[r2SCAN+rVV10] bare Cu2O(111), surface Cu atom (bonded to 2 H and O, and to C of the adsorbate; 0.6 Å below the adsorbate-free surface's top heavy atom) beside reacted AlMe2(OiPr) (split into C4H10AlO (on Cu and O) and CH3 (on O)), coverage 0.81 per nm² (remark: another termination may be more stable; the surface is metastable, as it has a lower form; includes a rearrangement of the slab; other products may be lower): d_min(Cu–H) = 1.85 Å, Cu-H bond length (max) = 1.88 Å, Cu–O bond length = 1.86 Å, d(Cu–C_ads) = 2.20 Å
[r2SCAN on HSE06 geometries] monoclinic hafnium oxide (P21/c), Zr-Cu pair (Zr_Hf–Cu_i), charge +2, spin 1/2, about C1 symmetry, nucleus: Cu with 4 O at 1.90 to 1.91 Å and 2 Hf at 2.55 Å, part of the defect and with the most spin (remark: not checked against measurements): CQ(⁶³Cu) = 8.27 MHz
[rev-vdW-DF2] acetylacetone (enol) adsorbed on bare Ru(10-10), coverage 1.09 per nm², intact: shortest bond length between an O atom of the adsorbate and an Ru atom of the surface = 2.04 Å
[r2SCAN ΔSCF on r2SCAN+rVV10 geometries] clean anatase TiO2(101) surface, Si atom (in SiH2; bonded to 2 H, and to 2 O of the surface) of the adsorbed product of the step SiH3* → SiH2* + H* (earlier: SiH3(NiPr2) dissociates at its bond to NiPr2), 0.86 nm⁻² coverage (remark: not checked against measurements; the product may have lower forms): ΔBE(Si 2p3/2) vs. Si bonded to 3 H and N in SiH3(NiPr2)(g) = 0.59 eV, Si 2p3/2 initial-state shift with respect to Si bound to 3 H and N in the gas-phase SiH3(NiPr2) molecule = 1.95 eV, screening (final-state) component of the Si 2p3/2 XPS shift relative to Si bonded to 3 H and N in free SiH3(NiPr2) molecules = -1.36 eV
[r²SCAN] Al3Hf (I4/mmm), freestanding 0.47 nm (112) film, D0₂₂ structure, 2 atomic layers, 300 K, current along [1-10] (remark: not checked against measurements): ballistic Landauer conductance per unit width at μ − EF = -0.2 eV = 3.28 G₀/nm, ballistic Landauer conductance per unit width at μ − EF = -0.1 eV = 2.40 G₀/nm, ballistic Landauer conductance per unit width at μ − EF = +0.1 eV = 2.44 G₀/nm, ballistic Landauer conductance per unit width at μ − EF = +0.2 eV = 2.52 G₀/nm
[r2SCAN+rVV10 with HSE06 band edges] Ge4Se3S (P-1), P-for-Se substitution (P_Se), ordered alloy, site 2i (3 × Ge, avg. 2.56 Å), optimal growth for this defect, Δμ(P) = -0.09 eV, Δμ(Se) = -0.48 eV vs. pure elements (remark: not checked against measurements): defect formation energy at the valence band maximum (q = +1) = 1.22 eV, defect formation energy at the valence band maximum (q = -1) = 1.15 eV, formation energy ΔEf with the Fermi level at the center of the bandgap = 0.43 eV
[HSE06 ΔSCF on r2SCAN+rVV10 geometries] clean Si(100)-p(2×2) with buckled dimers, C atom (bonded to 3 H and Si; one of 3 alike) of intact adsorbed SiMe3(OMe), 0.85 nm⁻² coverage (remark: not checked against measurements; at best metastable, as a reacted form is lower): ΔEB(C 1s) relative to C bonded to 3 H and Si in the free SiMe3(OMe) molecule = -0.19 eV
[GGA-PBEsol] Bi adatom on bare InAs(110) (remark: the same calculation in r2SCAN+rVV10 missed its lab check on metal adatoms): adsorption energy relative to the free atom (negative = bound) = -2.040 eV
[HSE06//r2SCAN+rVV10] reconstruction of the clean β-phase Si3N4 (0001) face, decorated with 12.0 chlorine adatoms per nm², removal of one surface atom as SiCl4(g), 1.50 nm² supercell (remark: not checked against measurements; a rebuilt layer, which a real surface needn't reach; an upper bound): removal energy at the easiest site found, with any ligands taken from the surface = 2.82 eV
[r2SCAN+rVV10//rev-vdW-DF2] the reaction RhCp(CO)2* → Rh(CO)2* + (Cp)* on Rh(100) (remark: the same calculation in rev-vdW-DF2 missed its lab check): transition-state energy referenced to the vapour-phase reactant = -4.44 eV
[r2SCAN+rVV10 on rev-vdW-DF2 geometries] rutile SnO2, clean (110) surface, ordered monolayer of the thiol C12H23F3S (R-SH → RS* + H*, R = 12,12,12-trifluorododecyl, H* on a surface anion) (remark: this kind of calculation missed its lab check; sensitive to the slab's thickness): grafting density giving the lowest per-molecule energy (of 2.33, 3.11 and 4.66) = 2.33 molecules/nm²
[DLPNO-CCSD(T)/CBS//B3LYP-D4 plus ωB97M-V/SMD solvation] aqueous cleavage of the Si-B bond of SiF3-BH3⁻ (a cluster model of boron-doped silicon) by water, extra explicit H2O: 3, medium: pure water, mechanism: associative (remark: this method missed its lab check): Gibbs free energy of the reactant complex relative to the separated reactants at 25 °C = 27.1 kJ mol⁻¹, Gibbs activation energy ΔG‡ of TS1 measured from the separate reactants (2 H transfers with formation of the Si-O bond, 25 °C) = 135.1 kJ mol⁻¹, relative free energy ΔG of the adduct IM1 at 25 °C (separated reactants taken as zero) = 112.8 kJ mol⁻¹, Gibbs free energy of the second transition state (H transfer) relative to the separated reactants at 25 °C = 147.4 kJ mol⁻¹, ΔG(separated reactants → adduct Int2) at 25 °C = 4.6 kJ mol⁻¹, ΔG(separated reactants → Si-B cleavage TS3) at 25 °C = 24.4 kJ mol⁻¹
[RPBE + transition-state theory with a kT/h prefactor] threefold-coordinated Si atom with one dangling bond and three Si neighbours, near the interface between HfSiO4 and Si(001), 0.5 Å into the Si from interface 2, the lower (001) face of Si against HfSiO4, total charge 0, reaction: Si-H → H in one of that atom's back bonds (remark: one path at one site in one model; the same calculation in HSE06 missed its lab check): log10(kf/s⁻¹) with zero-point energy correction at 125 °C = -5.7, log10(kf/s⁻¹) with zero-point energy correction at 400 °C = 2.1
[binary-encounter-Bethe (BEB) theory on G0W0 levels//ωB97X-D3(BJ)] gaseous GaCl3(PMe3), name: trichloro(trimethylphosphine)gallium (remark: not checked against measurements): electron-impact ionization rate constant (Maxwellian EEDF, Te = 2 eV) = 5.7e-16 m³/s, electron-impact ionization rate constant (Maxwellian EEDF, Te = 3 eV) = 5.1e-15 m³/s, electron-impact ionization rate constant (Maxwellian EEDF, Te = 5 eV) = 3.5e-14 m³/s, electron-impact ionization rate constant (Maxwellian EEDF, Te = 10 eV) = 1.8e-13 m³/s
[G0W0@ωB97X-D3(BJ)//ωB97X-D3(BJ)] gaseous Htriaz, name: 1,3-diisopropyltriazene: EB of occupied level 13 (numbered from the HOMO, degenerate levels grouped) = 17.1 eV, EB of occupied level 14 (numbered from the HOMO, degenerate levels grouped) = 18.4 eV
[r2SCAN on HSE06 geometries] hexagonal La2O3 (P-3m1), Y on La's site next to Zr on La's site, charge 0, spin 1/2, about Cs symmetry, nucleus: O with 1 Zr at 2.12 Å, 1 Y at 2.25 Å and 2 La at 2.43 Å, 2.12 Å from the atom with the most spin (remark: this charge is never the stable one): nuclear quadrupole coupling constant of ¹⁷O = -0.47 MHz, net spin within the atom's Voronoi cell = 0.061 electrons
[optB88-vdW//rev-vdW-DF2] bond-breaking step Mo(PF3)4* → Mo(PF3)3* + PF3* on the Mo/Si-terminated (110) slab of tetragonal MoSi2 (remark: the same calculation in rev-vdW-DF2 missed its lab check; an earlier saddle may be higher; no saddle was found on the path): maximum energy along the proposed reaction path, relative to the adsorbed reactant = 0.33 eV
[r²SCAN] wurtzite AlN (P63mc), Be on Al's site next to Zr on Al's site, charge 0 (remark: such values missed their lab check, which had only other elements): Al 2p binding-energy shift from the defect-free crystal in the initial-state approximation (average of 2 atoms 2.7 Å from the defect center) = 0.00 eV, initial-state ΔBE(Al 2p) vs. defect-free crystal (single atom at r = 3.7 Å from defect center) = 0.15 eV, Al 2p binding-energy shift from the defect-free crystal in the initial-state approximation (average of 2 atoms 4.0 Å from the defect center) = -0.18 eV, Al 2p binding-energy shift from the defect-free crystal in the initial-state approximation (average of 2 atoms 4.3 Å from the defect center) = -0.20 eV
[transition-state theory on r2SCAN+rVV10] hydrogen-free silicon oxycarbide glass with 9 atomic percent carbon (simulated as Si42C10O64), reaction Si-C + CH3OH → Si-OCH3 + H-C of one molecule with one Si-C bond, for cleavage of one typical Si–C bond of length 1.93 Å, Si center bound to 2 O and 2 C, departing C bound to 4 Si, angles at C of 109°, 113° and 117° to the bond (remark: not checked against measurements; the glass is a bond-switching model; other bonds change too; may be several orders of magnitude too high; includes the molecule's move from another atom, where it may react more easily; no tunnelling or back reaction): log₁₀ k (k in s⁻¹, from the reactant complex, 25 °C) = -53.6
[r²SCAN] bixbyite indium oxide (Ia-3), H-O pair (H_i–O_i), N↑ − N↓ equivalent to 0 μB at q = +1 and 1 μB at q = 0, higher-lying local minimum at q = +1 (remark: one charge is never the lowest (negative U); from an extrapolated curve; such values missed their lab check): reorganization energy in charge state +1, from the optimized geometry of charge state 0 = 1.45 eV, reorganization energy in charge state 0, from the optimized geometry of charge state +1 = 3.20 eV
[HSE06 ΔSCF on r2SCAN geometries] amorphous indium gallium oxide with an atomic In:Ga ratio of 2:1, Ga atom (neighbours O at 1.88, 1.89, 1.91, 1.92 and 2.15 Å; nearest metal Ga at 2.96 Å), quenched, defect-free, sample ID 7 (remark: not checked against measurements; a learned potential made the glass): Ga 2p core-level binding energy shift relative to the Ga average in the defect-free film = -0.44 eV
[HSE] O vacancy close to the GaN(0001)/HfO2 interface, interface 2, GaN (000-1) (N face)/amorphous HfO2, d = 3.9 Å into the HfO2, site bonded to 4 Hf atoms (remark: one site in one model): net magnetic moment (spin only) in charge state 0 = 0.00 μ_B, d_min(Hf–Hf) across the vacancy, q = 0 = 3.28 Å
[PBEsol ΔSCF on HSE06 geometries] amorphous HfO2 film on amorphous Al2O3, O atom (bonded to 1 Al at 1.70 Å and 1 Hf at 1.90 Å with an angle of 147°; 1.5 Å from the defect's centre; 0.4 Å into the amorphous Al2O3 from the interface) at an O vacancy (charge +2; 0.5 Å into the amorphous Al2O3 from the interface) in a stack (remark: atoms' shifts narrowly missed their lab check; one small model of the interface; includes a wider rearrangement of the stack): O 1s core-level shift with respect to the mean binding energy in the interior of a-Al2O3 without the defect = -0.33 eV, ΔE_init(O 1s) relative to the mean binding energy inside defect-free a-Al2O3 = 0.18 eV, final-state term in ΔEB(O 1s), taking the interior mean of the defect-free amorphous Al2O3 as zero = -0.51 eV
[PBEsol on r2SCAN+rVV10 geometries] 180° ferroelectric domain wall parallel to (010) in the polar orthorhombic (Pca2_1) phase of Hf0.944Y0.028Nb0.028O2, tetragonal distortion of equal sign in both domains, polar layers at the same height, 1 random configuration, cell size 216 sites (remark: not checked against measurements): domain wall formation energy per unit area = 424 mJ/m²
[ωB97M-V/SMD//B3LYP-D4] Si–N bond cleavage in Si(NHSiH3)2(NH2)-NHSiH3 (a silicon nitride cluster model) by OH⁻ with N(CH3)4⁺ in aqueous solution, reactants plus 3 explicit H2O, preformed etchant complex conc. 1 M, associative mechanism (remark: this method missed its lab check): electronic energy of the post-reactive complex measured from the reactants at infinite separation = -103.3 kJ mol⁻¹
[r2SCAN+rVV10] clean (110) surface of tantalum, N atom (bonded to 2 C and Hf) of intact adsorbed HfCp(NMe2)3, 0.81 nm⁻² coverage (remark: partly dissociated, with a bond stretched by over 18%): N–C bond length = 1.45 Å, N–Hf bond length = 2.09 Å, perpendicular height above the outermost heavy atom of the adsorbate-free substrate = 4.6 Å
[DD-PBE0 on HSE06 geometries] zinc-blende gallium arsenide, As-Sn pair (As_Ga–Sn_Ga), charge 0, spin 1/2, about Cs symmetry, nucleus: As with 4 Ga at 2.44 to 2.45 Å, 5.57 Å from the atom with the most spin, mean of 2 alike: arsenic-75 quadrupolar coupling constant CQ = -12.5 MHz, net spin within the atom's Voronoi cell = 0.014 electrons
[RPBE] Pt at the Σ9 (221)[1-10] symmetric tilt grain boundary in bcc Mo, one solute atom per 0.89 nm² (remark: the same calculation in r2SCAN missed its lab check): lowest segregation energy, referenced to a substitutional site in bulk Mo (negative values favour segregation) = -1.59 eV
[RPBE on r2SCAN geometries] gallium in place of an titanium atom in amorphous TiB2, site average (remark: not checked against measurements; a learned potential made the glass; some hops differ from the host atom's; sites were chosen for an easy hop of the host's atom): binding energy with an adjacent titanium vacancy, positive when binding is favorable = 0.23 eV
[ωB97X-D3(BJ)] the transition state of the gas-phase protolysis Hf(CH3O)2(OH)2 + H2O → Hf(CH3O)(OH)3 + CH3OH, singlet path: interatomic distance R(H-O) of the incipient bond = 1.17 Å, MBO of the forming H–O bond = 0.51
[r2SCAN+rVV10] Ge(100)-(2×1):F with one F per dimer atom, etch step Br2(g) → Br (on a further Ge and a further Ge) + Br (on the site's own Ge), with the surface's Ge-Ge parted, and Ge-F formed (the first reaction of Br2 near the Ge-Ge back bond of (*Ge)2GeF2; once the site has reacted with 1 F2), cell area 1.28 nm² (remark: so low a frequency is only rough): lower bound on the magnitude of the TS imaginary frequency = 89 1/cm
[RPBE on r2SCAN geometries] Ti2CN (I41/amd), vacancy-mediated migration of Re, ordered-alloy cell, substitutional defect at Ti as a complex with a Ti monovacancy (remark: the same calculation in r2SCAN missed its lab check; diffusion in real samples may be far faster): diffusion activation energy at the equilibrium vacancy concentration, bulk Ti reference = 8.87 eV